Simulation summary

[DFT-HSE06] cubic SrTiO3 [Pm-3m], Re on Ti's site (remark: this charge state isn't settled): d_NN(Re–O) at q = 0 = 1.99 angstrom, displacement of Re from the lattice site in charge state 0 = 0.00 angstrom, d_NN(Re–O) at q = -1 = 1.98 angstrom, displacement of Re from the lattice site in charge state -1 = 0.00 angstrom